{"formula": "α-cristobalite SiO2(101) slab bearing 4.9 single silanols (≡Si-OH) per square nanometer of surface", "case": "band of the Si-O stretch of OH bonded to Hf and Si (one mode per cell) at the reacting site before the step O-Hf(OMe)3* → O-HfH(OMe)2* + H2C=O (earlier: Hf(OMe)4 monomer binds at O-H and loses OMe as MeOH), cell area 1.6 nm²", "xc": "rev-vdW-DF2", "remark": "not checked against measurements", "infrared intensity I_⊥ (per cell, field perpendicular to the surface plane) [km/mol]": 57}